Simulation summary

Within r²SCAN+rVV10, AgTaNbS4 (silver tantalum niobium sulfide) in P3m1, trigonal is found to have a reflectance at 450 nm of 36 %, a reflectance at 550 nm of 30 %, a reflectance at 633 nm of 30 % and a reflectance at 650 nm of 29 %. BaRhSn in P4/nmm was studied in r²SCAN, where its reflectance at 450 nm equals 44 %, its reflectance at 550 nm equals 39 %, its reflectance at 633 nm equals 52 % and its reflectance at 650 nm equals 55 %.